Calculated properties

Calculations on Nb4AuAlC2 (P-6m2) with DFT-LDA yield a density of states within about 0.2 eV of the Fermi level of 0.379 states/eV per atom.
Calculations on In4PAsSb2 (Pmm2) (+0.5% biaxial strain in the (001) plane) with r2SCAN meta-GGA (remark: without LO-TO splitting) yield a highest zone-center phonon frequency of 280 cm⁻¹.